ordered Ge0.5Si0.5O2 (F-43m), with the lattice vectors of SnSiO4 | PBEsol (remark: doubtful) | hole effective mass mh* harmonically averaged over directions 1.823 m_e